| Crystal | Space group | Case | Theory | Remark | Result | observed |
|---|---|---|---|---|---|---|
| MnCr2O4 | I41md, #109 | P_O center (site 1 of 2), 1 in 16 | vdW-DF-cx | - | total magnetic moment per cell 1 μB; maximum site-projected spin moment 4.266 μB | - |
| NbWTe4 | Pmn21, #31 | freestanding sheet, 1 layer | DFT (LDA) | - | WF 4.96 eV | - |
| CuAgO | Cmme | - | DFT-r2SCAN | - | mean atomic volume 15.1 A^3/atom | - |
| In4AlP2As3 | C2 | - | DFT-PBEsol | - | lowest zone-center optical phonon frequency (negative if imaginary) 63.12 cm⁻¹ | - |
| GeSb2Se2Te2 | R3m, #160 | freestanding sheet, 1 layer | LAK | doubtful | VBM depth below vacuum 5.81 eV | - |
| cubic ZrOS | - | (001) face, 5.7 Å film | DFT (LDA) | - | VBM depth below vacuum 5.76 eV | - |
| Y3Pd4 | R-3 | neutral Y-on-Pd antisite (site 2 of 3), 28-atom cell, Pd-rich | AM05 | doubtful: it includes the strain energy of another functional's geometry | energy of formation 3.05 eV | - |
| Hf2S | P63/mmc, #194 | (10-10) face, 8.7 Å film | DFT-PBEsol | - | density of electronic states g(E) within roughly 0.2 eV on either side of the Fermi level 0.906 states/eV per atom | - |
| BAs | Fmm2 | sheet, 2 layers | DFT (LDA) | doubtful: the cell's symmetry or starting geometry may have kept it from a lower structure | VBM depth below vacuum 4.95 eV | - |
| LiMgPdHg | F-43m, #216 | (110) face, 6.9 Å film | DFT-PBE | - | WF 3.92 eV | - |
| Ti2NbAlC2 | P3m1, #156 | V_Ti[0] center (site 1 of 4), 48-atom cell, from the pure elements | DFT-r2SCAN | doubtful: it includes the strain energy of another functional's geometry | energy of formation 5.34 eV | - |
| HfSSe | P-3m1, #164 | Sb_S center, 1 in 8 | DFT-PBE | doubtful | total magnetic moment per cell 0.444 μB; maximum site-projected spin moment 0.241 μB | - |
| B2 MnPd | - | (110) face, 4.3 Å film | LDA (VWN) | not the ground state | calculated band gap 0.00 eV | bulk MnPd (P4/mmm): band gap = 0 eV (metallic, no gap) |
| Ga8SeS7 | - | sheet | DFT-PBEsol | doubtful | VBM depth below vacuum 6.21 eV | - |
| SiGe | P3m1, #156 | P_Si center (next to 3 Ge and 1 Si), 1 in 12 | DFT-PBE | doubtful | total magnetic moment per cell 0.367 μB; maximum site-projected spin moment 0.024 μB | - |
| Fe2SbAsS2 | P-1, #2 | - | DFT-PBEsol | - | mean atomic volume 15.0 A^3/atom | - |